DFT results

Task: estimate the DFT-r2SCAN result for dinickel germanide (Ni2Ge) (Pmmn, orthorhombic).
Answer: resistivity at 300 K 14.1 μΩ cm

Q: What does DFT-r2SCAN give for PtRu2Ti (P4/mmm, tetragonal) (lattice fixed to that of TiPtNi2)?
A: The resistivity at 300 K is 11.3 μΩ cm.

Q: What does DFT-r2SCAN give for Ag2SbTi (P4/mmm, tetragonal)?
A: The resistivity at 300 K is 24.8 μΩ cm.

Q: What does DFT-r2SCAN give for CGaV2 (R3m, rhombohedral) (lattice fixed to that of Ta2GaC)?
A: The resistivity at 300 K is 50.1 μΩ cm.